{"formula": "orthorhombic trizirconium tetranitride", "case": "holes", "xc": "HSE06+SOC", "maximum power factor per unit relaxation time (PF/τ) for Seebeck magnitudes ≥ 100 μV/K at 600 K [×10¹⁰ W/(m K² s)]": 12}
{"formula": "SrY2S4", "sg": "Cmcm", "case": "holes", "xc": "r2SCAN+SOC", "maximum power factor divided by relaxation time at 600 K [×10¹⁰ W/(m K² s)]": 17}
{"formula": "triclinic C₄H₈Li₂O₈", "sg": "P1̄", "case": "holes", "xc": "HSE06+SOC", "maximum power factor divided by relaxation time at 900 K [×10¹⁰ W/(m K² s)]": 21}
{"formula": "h-barium titanium oxide", "case": "holes", "xc": "r2SCAN+SOC", "maximum power factor per unit relaxation time (PF/τ) for Seebeck magnitudes ≥ 100 μV/K at 300 K [×10¹⁰ W/(m K² s)]": 7.5}
{"formula": "hexagonal Ca₅P₃F", "sg": "P6₃/mcm", "case": "conduction-band electrons", "xc": "HSE06+SOC", "maximum power factor divided by relaxation time at 300 K [×10¹⁰ W/(m K² s)]": 13, "maximum power factor divided by relaxation time at 600 K [×10¹⁰ W/(m K² s)]": 27, "maximum power factor divided by relaxation time at 900 K [×10¹⁰ W/(m K² s)]": 41}
{"formula": "hexagonal AlTe (aluminium monotelluride)", "sg": "P6₃/mmc", "case": "holes", "xc": "HSE06+SOC", "maximum power factor divided by relaxation time at 900 K [×10¹⁰ W/(m K² s)]": 20}
{"formula": "monoclinic Y₄C₇", "sg": "P2₁/c", "case": "holes", "xc": "r2SCAN+SOC", "remark": "The undoped crystal's own electrons and holes change the coefficient by 10 μV/K or more up to 10¹⁹ per cm³ at 300 K, up to 10²⁰ at 600 K and up to 10²⁰ at 900 K, and the second set's often at heavier doping and lower temperature too. Those values, of which some even have their sign reversed, hang on the gap, and on giving electrons and holes the same relaxation time. r2SCAN usually makes a gap too narrow. HSE06 gives these bands a gap of 0.33 eV", "maximum power factor divided by relaxation time at 300 K [×10¹⁰ W/(m K² s)]": 7.1, "maximum power factor divided by relaxation time at 600 K [×10¹⁰ W/(m K² s)]": 20, "maximum power factor divided by relaxation time at 900 K [×10¹⁰ W/(m K² s)]": 32}
{"formula": "trigonal WMoSe₄", "sg": "P3̄m1", "case": "holes", "xc": "HSE06+SOC", "maximum power factor divided by relaxation time at 300 K [×10¹⁰ W/(m K² s)]": 6.5, "maximum power factor divided by relaxation time at 600 K [×10¹⁰ W/(m K² s)]": 13, "maximum power factor divided by relaxation time at 900 K [×10¹⁰ W/(m K² s)]": 23}